According to rev-vdW-DF2, the hexagonal MoSi₂(101̄1) surface (Si-terminated) containing one Nb-on-Mo point defect at a depth of 2.4 Å has a vertical position of Nb above the clean surface's outermost atoms of -2.32 Å, a deviation of the niobium atom from the regular lattice position of 0.06 Å, a Nb–Si NN distance of 2.54 Å, a Nb–Mo NN distance of 3.12 Å, a Bader charge on Nb of 0.76 e and a largest shift in a host atom's position of 0.10 Å.